First-principles data

Zr-doped MgZnO<sub>2</sub> (Pmc2₁) with 3.12% of the Mg sites replaced by Zr (6.6×10²⁰ cm⁻³), chemically ordered alloy, periodic neutral impurities, r2SCAN lattice of the undoped host, spin-orbit coupling neglected
functional: DFT-r2SCAN
remark: not checked against measurements
energy shift upon doping of the lowest component of the split valence band maximum: -0.054 eV
spectral weight of the lowest sublevel of the split valence band edge: 28 %
doping-induced shift of the second-lowest VBM-derived level: 0.033 eV
share of the valence-band-edge spectral weight in the second-lowest split level: 56 %

cubic SiC (3C, F-43m) with 6.25% of the silicon atoms replaced by cadmium (3.0×10²¹ cm⁻³), neutral dopants arranged periodically, fixed undoped r2SCAN cell, without spin-orbit interaction
functional: LAK on r²SCAN geometries
remark: not checked against measurements; its carriers are neither clearly free nor bound; the valence band edge is ill-defined
ΔE<sub>VBM</sub> (doped − undoped, lowest sublevel, maj. spin): -0.593 eV
weight of the valence band maximum (VBM) state in its lowest split level, majority spin: 40 %
energy of the second-lowest majority-spin VBM-derived level relative to the undoped VBM: 0.352 eV
spectral weight of the second-lowest-energy component of the split valence band maximum in the majority-spin channel: 50 %

ZnO (P63mc) at a doping level of 2.6×10²¹ cm⁻³ (6.25% substitution of Zn by Mn), neutral dopants arranged periodically, fixed undoped r2SCAN cell, without spin-orbit interaction
functional: LAK on r²SCAN geometries
remark: not checked against measurements; the valence band edge is ill-defined
ΔE<sub>VBM</sub> (doped − undoped, lowest sublevel, maj. spin): -0.117 eV
weight of the valence band maximum (VBM) state in its lowest split level, majority spin: 69 %
energy of the second-lowest majority-spin VBM-derived level relative to the undoped VBM: 1.119 eV
spectral weight of the second-lowest-energy component of the split valence band maximum in the majority-spin channel: 22 %

HfS2 (P-3m1) with P on 5.56% of the S sites (1.7×10²¹ cm⁻³), bulk layered crystal, periodic array of neutral dopants, at the undoped r2SCAN+rVV10 lattice, no spin-orbit coupling
functional: r²SCAN on r²SCAN+rVV10 geometries
remark: not checked against measurements; its carriers are neither clearly free nor bound; the valence band edge is ill-defined
doping-induced energy shift of the lowest VBM sublevel, minority spin: -0.283 eV
spectral weight of the lowest VBM-derived level (minority spin): 31 %
minority-spin VB edge shift (doped − undoped), second-lowest split level: 0.420 eV
spectral weight of the 2nd-lowest sublevel of the split VB edge for minority spin: 60 %